DFT results

[PBEsol] CoO (R3m): density of states within about 0.4 eV of the Fermi level = 0.845 states/eV per atom, largest spin moment on one atom = 1.924 μB [lab value: CoO (NaCl type): ordered moment = 3.8 μB (for Co, low temperature, type 2 structure, moment 11.5 deg from [001], neutron diffraction)]
[LDA] HfMoGe (Pnma), +1.5% uniaxial strain along [010]: density of states within about 0.4 eV of the Fermi level = 0.476 states/eV per atom
[rev-vdW-DF2] Ge2S3Te (Pmn21) (remark: doubtful: it relaxed to a cell whose proportions differ from the given one's by over 8%): density of states within about 0.4 eV of the Fermi level = 0.320 states/eV per atom
[r2SCAN] AuCoSr4 (P4/mmm): density of states within about 0.4 eV of the Fermi level = 0.810 states/eV per atom, largest spin moment on one atom = 1.821 μB
[PBEsol] Sn2NbBa3O9 (P-3m1): density of states within about 0.4 eV of the Fermi level = 0.210 states/eV per atom
[HSE06] Ga4Ti3HfSb4 (I4mm): density of states within about 0.4 eV of the Fermi level = 0.596 states/eV per atom
[BEEF-vdW] Fe3CoSn8 (P422): density of states within about 0.4 eV of the Fermi level = 0.808 states/eV per atom, spin polarisation near the Fermi level = -7.12 %, largest spin moment on one atom = 2.231 μB
[AM05] AuPtRuV (Pmmm): density of states within about 0.4 eV of the Fermi level = 1.023 states/eV per atom, spin polarisation near the Fermi level = 40.96 %, largest spin moment on one atom = 0.869 μB